Simulation summary

crystal  space group  system  functional  result
HgMg2S3  P3m1  -  LDA  orientationally averaged effective hole mass (harmonic average) 0.347 m0
BeZnS₂  P4̄m2  +1% uniaxial deformation along [100], cell otherwise fixed  GGA-PBE  orientationally averaged effective hole mass (harmonic average) 0.451 m0; strain energy per atom 0.727 meV per atom; axial stress under uniaxial loading (tensile positive) 1.454 GPa